DFT results

DFT-PBE predicts that La2Pt2Sb (P4/mbm) has a volume of 25 Å³ per atom.
hybrid DFT (HSE06) gives Rb2NaLuF6 (Fm-3m) a net moment of 0.0 μB per atom.
r2SCAN+U predicts that rhombohedral CrF3Fe2O3 (R-3) has a volume of 12 Å³ per atom.
DFT (r2SCAN) gives orthorhombic CeNi5P3 (Cmcm) a volume of 13 Å³ per atom.
PBE+U gives orthorhombic FeH2MnO4 (Fdd2) (remark: the magnetic order is undecided) a largest atomic moment of 3.83 μB, a magnetisation of 0.00 T and a lead of parallel spins over the best other order of -99 meV per magnetic atom.
r2SCAN+U gives CoGeF8 (P-43m) a volume of 16 Å³ per atom.
hybrid DFT (HSE06) predicts that orthorhombic AlH5K2Na (Amm2) has a computed band gap of 0.9 eV.
DFT (r2SCAN) gives MnRuAs (Pnma) a largest atomic moment of 3.96 μB, a magnetisation of 0.00 T, a size of the spin polarisation at Fermi level of 0.0 % and a lead of parallel spins over the best other order of -19 meV per magnetic atom. As measured, MnRuAs (Fe2P type, P-62m) has a saturation moment per atom of 1.3 μB.
r2SCAN+rVV10 gives Hg2TaBr6 (P-1) a density of 6.54 g/cm³.
r2SCAN+U gives CoMnO2 (Pmn21) an energy of formation of -1.6 eV per atom.
DFT (r2SCAN) gives tetragonal F6K2NaNi (I4/mmm) an energy of formation of -2.7 eV per atom.
DFT (r2SCAN) gives TaVMn (Amm2) a density of 11.03 g/cm³, an energy above competing phases of 22 meV/atom, a cohesive energy of 5.44 eV/atom and a states at Fermi level of 0.68 per eV per atom.
hybrid DFT (HSE06) predicts that hexagonal K2O4S (P63mc) has a computed least direct gap of 6.44 eV, a density of 2.35 g/cm³ and an energy above competing phases of 31 meV/atom. In the lab, K2O4S (Pnma) shows a density of 2660 kg/m³ (323 to 373 K).
DFT (r2SCAN) predicts that orthorhombic Bi2K3La (Ibam) has an energy of formation of -0.7 eV per atom.
r2SCAN+U predicts that orthorhombic Ni2O4Pt (Imma) has an energy of formation of -1.0 eV per atom.
r2SCAN+rVV10 gives tetragonal NbSeTa (P4/nmm) an energy of formation of -0.6 eV per atom.
DFT-PBE gives Pt8B7 (Cm) a computed band gap of 0.0 eV.
r2SCAN+rVV10 predicts that Mn3NNi antiperovskite has an energy of formation of -0.4 eV per atom.
r2SCAN+rVV10 predicts that orthorhombic HNiO2 (Pmn21) has a volume of 7 Å³ per atom.
DFT-PBE gives orthorhombic B6LiSi (Immm) a density of 2.27 g/cm³, an energy above competing phases of 40 meV/atom and a cohesive energy of 5.62 eV/atom.
r2SCAN+rVV10 predicts that monoclinic Na2Sr(OH)2S·6H2O (Cm) has a net moment of 0.0 μB per atom.
DFT (r2SCAN) predicts that trigonal CMg2Ti2 (P-3m1) (spin polarization neglected) has a density of 3.11 g/cm³, a cohesive energy of 4.53 eV/atom and a states at Fermi level of 0.46 per eV per atom.
DFT (r2SCAN) gives orthorhombic CoGa2Mn7 (Pmn21) an energy of formation of -0.1 eV per atom.
DFT (r2SCAN) predicts that orthorhombic Br3CsGe (Amm2) has a volume of 36 Å³ per atom.